Computed values

Formula, Space group, Case, Theory, Remark, Result
AlN(0001) with 0.75 F per top-layer Al atom, -, "surface Al atom (bonded to 3 N; 2.1 Å below the adsorbate-free surface's top heavy atom) beside reacted GaMe3 (split into C2H6Ga (on Al and F) and CH3 (on Al)), adsorption density 1.00 nm⁻²", PBEsol ΔSCF on r2SCAN+rVV10 geometries, "its lab check passed, but had no case like this; the slab has an unscreened polarization field; the slab's own field lowers the top's lines by roughly 0.55 eV against the substrate's; other products may be lower", core-level Al 2p3/2 binding-energy shift (relative to the substrate's own line) 0.63 eV
diffusion of the pair of substitutional Mg and a vacancy on Al sites along the Σ5 (210)[001] symmetric tilt grain boundary in L12 Al3Sc, -, -, DFT (PBEsol), not checked against measurements, "migration barrier (along [001]) 0.78 eV; migration barrier (along [1-20]) 1.10 eV; migration barrier in the easiest direction minus the bulk's -0.24 eV; migration barrier in the easiest direction minus the bulk's, plus the segregation energy -1.37 eV"
amorphous SiO2 with 4.1 OH per nm², -, "etch step (*O)3Si(OH) + HF(g) + HF(g) → (*O)2SiF(OH) + *OH + HF(g) (HF breaking the Si-O back bond, with a second HF as the proton's relay), at a site where one Si atom starts bonded to O at 1.60, O at 1.63, O at 1.64, O at 1.64 Å, 1.45 nm² cell", r2SCAN+rVV10, "this method missed its lab check on barriers; one patch of a glass that a learned potential made; one site of one small amorphous model; the surface is metastable, as it has a lower form", activation barrier (from the adsorbed state) 1.24 eV
amorphous ternary oxide containing gallium and zinc in a mole ratio of 1 to 5, -, "Zn atom (bonded to 4 O; 3.45 Å from the defect) at an O vacancy holding one H (charge +1; as H on metal; the missing O was bonded to 4 Zn; nearest metals Zn at 1.6 Å, Zn at 2.0 Å, Zn at 2.1 Å, Zn at 2.9 Å and Zn at 3.5 Å)", r2SCAN meta-GGA, such values missed their lab check; a learned potential made the glass, quadrupole coupling C_Q of ⁶⁷Zn 13.1 MHz; field-gradient asymmetry η 0.32
"GaN(0001), with three F for every four top Ga atoms", -, "reaction Ga* + F* + H2(g) → GaH* + HF(g) at a top Ga atom (originally bonded to 3 N and 3 F), 1.40 nm² cell", ωB97M-V//r2SCAN+rVV10, not checked against measurements; the polar slab has an unscreened field, reaction energy of the ligand's uptake 0.87 eV
gas-phase formation of MoO(OH)4 and HCl from MoO(OH)3Cl and H2O by protonolysis, -, -, ωB97M-V//ωB97X-D3(BJ), this method missed its lab check on transition metals' reaction enthalpies, reaction enthalpy at 298 K 32.5 kJ/mol; Gibbs energy of reaction at 100 °C and 1 bar 34.2 kJ/mol; Gibbs energy of reaction at 200 °C and 1 bar 34.5 kJ/mol; Gibbs energy of reaction at 300 °C and 1 bar 34.7 kJ/mol; Gibbs energy of reaction at 400 °C and 1 bar 34.7 kJ/mol
decomposition SiH3N(CH3)2* → N(CH3)2* + SiH3* at 0.6 iPr-dad nm⁻² precoverage on Ni/Si-terminated NiSi(111), -, "1.54 nm² cell, iPr-dad: 1,4-diisopropyl-1,4-diazabutadiene", harmonic transition-state theory on optB88-vdW//rev-vdW-DF2, "the same calculation in rev-vdW-DF2 missed its lab check on clean surfaces' barriers; may be too fast, as any rise to the separated fragments isn't counted", "log10 of the reaction probability per collision from the gas (300 °C, if the layer doesn't block it) 0.0"
initially unpassivated iridium (100) surface with fluorine adsorbed to an areal density of 20.4 atoms/nm², -, "removal of one surface atom as IrF6(g), A = 1.18 nm² per surface cell", r2SCAN+rVV10, "not checked against measurements; a rebuilt layer, which a real surface needn't reach; an upper bound", "removal energy (at the easiest site found, with any ligands taken from the surface) 0.91 eV"
diamond (carbon), -, "Si_C–H_i complex, spin-polarized, total moment 0 μB at charge state +1 and 1 μB at charge state 0, not the lowest-energy structure but a metastable one at charge state +1", HSE06 hybrid DFT, the pair isn't bound at some charges, transition level above valence band (+1/0) 1.98 eV; transition level below conduction band (+1/0) 3.32 eV
monoclinic IGZO, No. 10, "Al_Zn–V_In complex, ordered-cation cell, In site, coordination number 6 (O), d_avg = 2.19 Å, M = 1 μB (q = -1), M = 0 μB (q = -2)", DD-r2SCAN, such values missed their lab check, vertical emission energy if radiative (electron capture at charge -1) 0.81 eV; vertical photoionization energy (electron release from charge -2) 3.29 eV; vertical emission energy if radiative (hole capture at charge -2) 0.79 eV; vertical photoionization energy (hole release from charge -1) 3.27 eV
theta-alumina, -, "Mg_Al–H_i complex, charge -1, spin 1/2, on the Al site with 6 O at a mean 1.93 Å, about C1 symmetry, nucleus: O with 3 Al at 1.77 to 1.87 Å, 2.26 Å from the atom with the most spin", r2SCAN on HSE06 geometries, this charge is never the stable one, quadrupole coupling eQVzz/h of ¹⁷O 2.89 MHz; net spin on the atom (in its Voronoi cell) 0.032 electrons
orthorhombic dinickel silicide, No. 62, "K_Si, chemical potentials bounded by the elemental phases or spontaneous vacancy formation, competing compounds not considered", PBEsol on r2SCAN geometries, not checked against measurements, "solution energy (Ni-rich, K from bulk K) 4.36 eV; solution energy (Si-rich, K from bulk K) 6.23 eV"
"4H-SiC(11-20), bare", -, "etch step Cl2(g) → 2 Cl (each on 1 Si) (Cl2 breaking its Cl-Cl bond), A = 1.07 nm² per surface cell", transition-state theory on HSE06-D3(BJ)//r2SCAN+rVV10, not checked against measurements; a spin crossing wasn't calculated; the path was followed in a higher electronic state; the saddle may be that of another motion, "log10 of the rate constant of crossing the barrier in s⁻¹ (from the adsorbed state, 25 °C) 11.5; log10 of the rate constant of crossing the barrier in s⁻¹ (from the adsorbed state, 250 °C) 11.9; log10 of the rate constant of crossing the barrier in s⁻¹ (from the adsorbed state, 600 °C) 12.1"
HfSiO4, I41/amd, Sc on Hf's site, r2SCAN with HSE06 band edges, a further charge may be stable; this method missed its lab check, highest stable charge 0.00 e; lowest stable charge -1 e
Cl-modified W(110) (1.2 Cl nm⁻² added to the bare surface), -, "recoil ejection of WCl from the surface, recoil of 11.95 eV along the outward normal given to the entire WCl group with the ligands it shares with neighbours, 10 W–W and 2 Cl–W surface bonds, W 1.91 Å beneath the top atom, cell area 0.85 nm², 0 K, one trajectory", r2SCAN molecular dynamics, -, gain in potential energy (at 16.49 fs) 1.32 eV; gain in potential energy (at 34.4 fs) 3.00 eV; gain in potential energy (at 53.82 fs) 4.54 eV; gain in potential energy (at 74.73 fs) 6.23 eV; gain in potential energy (at 100.56 fs) 7.56 eV; gain in potential energy (at 135.76 fs) 9.15 eV
freestanding 2H-phase WSe2 monolayer with one W atom replaced by Ti under 2% in-plane biaxial compression, -, -, dielectric-dependent range-separated hybrid r2SCAN, -, most stable charge with Fermi level in mid gap -1 e; highest stable charge 1 e; lowest stable charge -2 e
HCOOH* → HCO* + OH* on the Ru(10-15) surface with 1.8 PhEt nm⁻² preadsorbed, -, "1.69 nm² cell, PhEt: ethylbenzene", optB88-vdW//rev-vdW-DF2, the same calculation in rev-vdW-DF2 missed its lab check on clean surfaces' barriers; the clean surface's cell may differ in width, "energy of the transition state less that on the clean surface, both relative to the gas -0.14 eV"
Co3 cluster adsorbed on the clean (001) surface of monoclinic WO3, -, "putative global minimum, unreacted with the surface", DFT (PBEsol), the same calculation in r2SCAN+rVV10 missed its lab check; may include a change of the surface itself, energy per atom relative to the bulk metal 1.66 eV; binding energy per atom against free atoms (positive if bound) 4.17 eV
β-Si3N4(10-10) with 4.5 NH2 and 4.5 NH per nm², -, "band of the antisymmetric N-H stretch of hydrogen-bonded NH2 bonded to Si (one mode per cell) at the reacting site after the step N-H* + HfCl4 → N-HfCl3* + HCl, 1.3 nm² cell", DFT (PBEsol), "not checked against measurements; the product may have lower forms; rough, from few k-points", "infrared intensity (per cell, summed over both in-plane directions) 77 km/mol"
interstitial F at the coincidence interface of B20 CoSi(001) with two sheets of graphene, -, "one solute atom per 0.77 nm², matched at 4:15 surface cells, rotated by 15°, graphene strained by 0.8% and -3%", RPBE+D4, "the same calculation in r2SCAN missed its lab check; an idealized interface, with no sites tried inside the graphene; the interface was relaxed in a higher electronic state; the host has moments that may be an artifact", Rice-Wang change in the work of separation per solute atom (negative if embrittling) (solute on the graphene fracture surface) 2.08 eV
a 5-atom Bi cluster on monolayer MoTe2, -, lowest flat-lying form, r2SCAN+rVV10, -, shortest Bi-Bi distance within the cluster 2.84 Å; shortest distance to a surface Te atom 3.65 Å; net Bader charge on the cluster 0.13 e; net Hirshfeld spin moment on the cluster 0.8 μB; adhesion energy against the free cluster frozen in this shape (positive if bound) 1.16 eV
"Sn-doped InAlP2 (P-4m2, 1.4×10²¹ cm⁻³, 12.5% of Al sites substituted)", -, "ordered alloy supercell, periodic charge-neutral doping, pristine r2SCAN lattice constants, SOC not included", r2SCAN meta-GGA, not checked against measurements; its carriers are neither clearly free nor bound, energy of the conduction valley at 0.21 of the way from Γ to Z relative to the band edge (undoped host) 0.133 eV; change on doping in the energy of the conduction valley at 0.21 of the way from Γ to Z relative to the band edge -0.059 eV; energy of the conduction valley at R relative to the band edge (undoped host) 0.264 eV; change on doping in the energy of the conduction valley at R relative to the band edge 0.043 eV
single Ir_Si defect 0.4 Å beneath the Si-terminated NbSi2(10-12) surface, -, -, RPBE on rescaled rev-vdW-DF2 geometries, the same calculation in rev-vdW-DF2 missed its lab check on pure metals, "substitution energy (Ir taken from solid Ir, Si returned to solid Si) 0.93 eV; segregation energy (from the like site 4.1 Å deep, negative if this site is favored) -0.45 eV"
Si-terminated HfSi(210) (axes b < c < a) step HI* + O* → OH* + I*, -, -, optB88-vdW//rev-vdW-DF2, the same calculation in rev-vdW-DF2 missed its lab check, activation barrier from the separately adsorbed reactants 0.30 eV